Simulation summary

With GGA-PBEsol, we obtain for the cadmium tin bromide CdSnBr₆ (R3̄, #148) (remark: without LO-TO splitting) a maximum zone-center phonon frequency (no LO-TO splitting) of 192 cm⁻¹.